amorphous In-Ga-Zn oxide (In:Ga:Zn = 3:1:1), metal atom (of those within 4 Å) whose 1s level changes most at interstitial H (charge +1) / HSE06 ΔSCF on r2SCAN geometries (remark: not checked against measurements; a learned potential made the glass; without the cell's charged background, about 0.2 eV higher per unit of positive charge; some sites include a lasting rearrangement of the glass) / Zn 2p XPS binding-energy shift from the element's average in the defect-free film (mean over 6 Zn-occupied sites) 0.35 eV / minimum Zn 2p core-level shift (CLS) across 6 Zn sites, referenced to the mean Zn binding energy in the defect-free film 0.22 eV / Zn 2p chemical shift with respect to the average Zn 2p binding energy in the defect-free film, highest of 6 sites where that atom is zinc 0.52 eV
a-SiO2 (4.1 OH/nm²), band of the C-C stretch of CH3 bonded to C (mixed with the N-C stretch of CH2 bonded to C and N; the lower in wavenumber of 2 such; one mode per cell) at the reacting site after the step (O)2Hf(NEtMe)2* + H2O → (O)2Hf(NEtMe)(OH)* + HNEtMe (earlier: Hf(NEtMe)4 binds at O-H and loses NEtMe as HNEtMe, then the grafted group loses NEtMe as HNEtMe to another O-H), slab model with a cell area of 1.5 nm² / PBEsol (remark: one small patch, and a learned potential made the glass; the product may have lower forms) / mean bond length ⟨r⟩ of the stretching bonds 1.522 angstrom
HfSi2 (Cmcm), free-standing 1.7 nm thick (010) film, 11 atomic layers, both faces Si-terminated and cut 2.10 Å above the next Hf layer, 300 K, current along [100] / r2SCAN (remark: not checked against measurements) / ballistic conductance per width G/W at -0.2 eV relative to the Fermi level 12.9 G₀/nm / ballistic conductance per width G/W at -0.1 eV relative to the Fermi level 12.4 G₀/nm / ballistic conductance per width G/W at +0.1 eV relative to the Fermi level 11.6 G₀/nm / ballistic conductance per width G/W at +0.2 eV relative to the Fermi level 11.2 G₀/nm
cobalt disilicide, open step edge parallel to [11-2] between (111) terraces, CaF2 structure type, without reconstruction, one-layer-tall step / r2SCAN+rVV10 on rescaled PBEsol geometries (remark: not checked against measurements; not resolved from the numerical error) / step-step repulsion strength A (energy per length A/w² at step spacing w) 485 meV Å
zincblende indium(III) phosphide, phosphorus–phosphorus complex (P_In–P_In), charge +1, spin 1/2, about C1 symmetry, nucleus: In with 4 P at 2.54 to 2.59 Å, 6.42 Å from the atom with the most spin / PBEsol on HSE06 geometries (remark: this charge is never the stable one) / site spin magnetisation (Voronoi-cell integration) 0.025 electrons
bare Mo(110) surface, Zn atom (bonded to 2 C, and to 4 Mo of the surface) of intact adsorbed ZnMe2, coverage 0.89 × 10¹⁴ cm⁻² / r2SCAN+rVV10 (remark: at best metastable, as a reacted form is lower) / distance from Zn to its nearest bonded C neighbour 1.98 angstrom / maximum bond distance r_max(Zn–C) 1.99 angstrom / shortest adsorbate–surface Zn–Mo distance 2.59 angstrom / longest Zn–Mo bond length to the surface 3.09 angstrom / vertical offset Δz from the highest non-H atom of the pre-adsorption surface 2.1 angstrom
indium gallium oxide (amorphous, 3 In per 1 Ga), O atom (neighbours Ga at 1.97 Å (which has 5 O), In at 2.24 Å (4 O), In at 2.24 Å (6 O), In at 2.28 Å (5 O); 2.61 Å from the defect) at an O vacancy (charge 0; the missing O was bonded to 3 In and 1 Ga; nearest metals In at 1.7 Å, In at 2.0 Å, Ga at 2.4 Å, In at 2.7 Å and In at 3.6 Å) / r2SCAN (remark: such values missed their lab check; a learned potential made the glass) / ¹⁷O C_Q -1.32 MHz / electric field gradient asymmetry parameter 0.88
monoclinic hafnium dioxide, sulfur–sulfur complex (S_O–S_O), lowest-energy structure taken separately for each charge / DD-r2SCAN (remark: not checked against measurements) / relaxation volume of the defect with charge -1, electron chemical potential at the VBM 11.2 Å³ / V_rel (q = -1, E_F = CBM) 9.9 Å³